an optimally tuned hybrid (PBE-based) predicts that Cs2CuTaS4 (C2) has a tuned SR EXX fraction of 27.8 % and a ⟨r²⟩ − ⟨r⟩² of the Wannier function used for tuning of 2.64 Å². an optimally tuned hybrid (PBE-based) predicts that orthorhombic silver indium sulfide (#33) has a tuned SR EXX fraction of 26.5 % and a ⟨r²⟩ − ⟨r⟩² of the Wannier function used for tuning of 2.14 Å². an optimally tuned hybrid (PBE-based) gives cubic LiYTe2 (#227) a tuned SR EXX fraction of 38.0 % and a ⟨r²⟩ − ⟨r⟩² of the Wannier function used for tuning of 3.22 Å². an optimally tuned hybrid (PBE-based) predicts that tetragonal RbSb2O5F (#109) has a tuned SR EXX fraction of 26.8 % and a ⟨r²⟩ − ⟨r⟩² of the Wannier function used for tuning of 0.86 Å². an optimally tuned hybrid (PBE-based) predicts that orthorhombic LaOSe (#64) has a tuned SR EXX fraction of 30.3 % and a ⟨r²⟩ − ⟨r⟩² of the Wannier function used for tuning of 2.63 Å². an optimally tuned hybrid (PBE-based) predicts that Cs2GaH3 (P-3m1) has a tuned SR EXX fraction of 34.2 % and a ⟨r²⟩ − ⟨r⟩² of the Wannier function used for tuning of 5.04 Å². an optimally tuned hybrid (PBE-based) gives orthorhombic La2NbSiN5 (#46) a tuned SR EXX fraction of 14.3 % and a ⟨r²⟩ − ⟨r⟩² of the Wannier function used for tuning of 2.20 Å². an optimally tuned hybrid (PBE-based) gives triclinic LaAuO2(SeO4) (#2) a tuned SR EXX fraction of 20.1 % and a ⟨r²⟩ − ⟨r⟩² of the Wannier function used for tuning of 0.90 Å². an optimally tuned hybrid (PBE-based) predicts that rhombohedral Al2SbAsO6 (#146) has a tuned SR EXX fraction of 28.7 % and a ⟨r²⟩ − ⟨r⟩² of the Wannier function used for tuning of 0.92 Å². an optimally tuned hybrid (PBE-based) predicts that rhombohedral HfGeBr6 (#148) has a tuned SR EXX fraction of 39.9 % and a ⟨r²⟩ − ⟨r⟩² of the Wannier function used for tuning of 1.78 Å². an optimally tuned hybrid (PBE-based) predicts that trigonal bismuth telluroiodide (#156) has a tuned SR EXX fraction of 21.9 % and a ⟨r²⟩ − ⟨r⟩² of the Wannier function used for tuning of 4.98 Å². an optimally tuned hybrid (PBE-based) gives hexagonal Cs6AuSbTe (#174) a tuned SR EXX fraction of 21.9 % and a ⟨r²⟩ − ⟨r⟩² of the Wannier function used for tuning of 6.19 Å². an optimally tuned hybrid (PBE-based) predicts that Mg3BeSe4 (I-42m) has a tuned SR EXX fraction of 42.0 % and a ⟨r²⟩ − ⟨r⟩² of the Wannier function used for tuning of 2.21 Å². an optimally tuned hybrid (PBE-based) gives Tl2CdF4 (I4/mmm) a tuned SR EXX fraction of 61.6 % and a ⟨r²⟩ − ⟨r⟩² of the Wannier function used for tuning of 1.89 Å². an optimally tuned hybrid (PBE-based) gives betaII-lithium zinc silicate a tuned SR EXX fraction of 34.6 % and a ⟨r²⟩ − ⟨r⟩² of the Wannier function used for tuning of 0.94 Å². an optimally tuned hybrid (PBE-based) predicts that rhombohedral magnesium iodide (#166) has a tuned SR EXX fraction of 46.1 % and a ⟨r²⟩ − ⟨r⟩² of the Wannier function used for tuning of 2.37 Å².